Y3Ga4Ge2 in P-62m / r²SCAN / shortest Ga–Ge distance: 2.69 angstrom / shortest Ga–Ga distance: 2.78 angstrom / shortest Y–Ga distance: 2.78 angstrom
ScAuGa in #189 / r²SCAN / spectral reflectance R(λ) at 450 nm: 50 % / spectral reflectance R(λ) at 550 nm: 53 % / spectral reflectance R(λ) at 633 nm: 55 % / spectral reflectance R(λ) at 650 nm: 55 %
PbTe5O11 in #15 / r2SCAN shifted to the HSE06 gap / absorption threshold for vertical transitions at α = 1 μm⁻¹: 4.36 eV / theoretical optical absorption onset relative to E_g: 0.00 eV / absorption threshold for vertical transitions at α = 10 μm⁻¹: 4.69 eV / direct optical absorption coefficient α at λ = 589 nm: 0.00 per μm / ideal solar cell efficiency η (thickness L = 0.5 μm, direct absorption): 0.0 %
CsAgMn2Cl6 in #15 / r2SCAN+U+rVV10 / net magnetization: 0.00 μ_B/atom
SiTeSe in #12 / r2SCAN+rVV10 / principal EFG component V_zz at the Si site: -2.79 ×10²¹ V/m² / quadrupole asymmetry parameter for silicon: 0.48 / principal EFG component V_zz at the Te site: -35.9 ×10²¹ V/m² / quadrupole asymmetry parameter for tellurium: 0.39 / principal EFG component V_zz at the Se site: -32.7 ×10²¹ V/m² / quadrupole asymmetry parameter for selenium: 0.24
VIr2Al8 in Immm / r²SCAN / absorption cross section per unit volume of a small sphere in water from 400 to 700 nm: 9.2 μm²/μm³ / absorption cross section per unit volume of a small sphere in water from 700 to 1350 nm: 3.6 μm²/μm³
Cs2Gd4Cu4S9 in #12 / r²SCAN / valence-band hole effective mass at an angle of 4° to a: 1.3 m0 / hole mass along the b-axis: 1.4 m0 / m_h* (4° from c*): 2.9 m0
Na2AgNiBr6 in #1 / HSE06 / theoretical energy band gap: 0.82 eV
Co3SnB in #221 / r²SCAN / ħω_p: 4.29 eV / v_F,rms: 4.57 ×10⁵ m/s / product of resistivity and mean free path: 13.4 ×10⁻¹⁶ Ω m² / spin polarisation of the current: 64 %
Y5PtIn2 in Pbam / r²SCAN / DOS at the Fermi level (SOC included): 0.72 per eV per atom
cubic antiperovskite Sr3SnO, Mössbauer signal from 119Sn nuclei / r2SCAN+rVV10 / Sn Mössbauer isomer shift with respect to CaSnO3 or SnO2: 1.70 mm/s / QS(Sn): 0.00 mm/s
Pd9AuAl2 in #123 / r²SCAN / Fermi-level density of states: 0.77 per eV per atom
MnGa2SeS3 in #1 / r2SCAN shifted to the HSE06 gap / absorption threshold for vertical transitions at α = 1 μm⁻¹: 3.32 eV / theoretical optical absorption onset relative to E_g: 0.07 eV / absorption threshold for vertical transitions at α = 10 μm⁻¹: 3.73 eV / direct optical absorption coefficient α at λ = 589 nm: 0.00 per μm / ideal solar cell efficiency η (thickness L = 0.5 μm, direct absorption): 2.1 %
MoRuP2 in #194 / r²SCAN / Fermi-level density of states: 0.40 per eV per atom
CaFe5As3 in #11 / r²SCAN / net magnetization: 0.40 μ_B/atom
NdCo2As2 in #139 / r²SCAN / lightness in the CIE L*a*b* color space: 72 / color coordinate a*: 2 / b* coordinate in CIELAB colour space: 3 / CIE 1976 a,b chroma: 3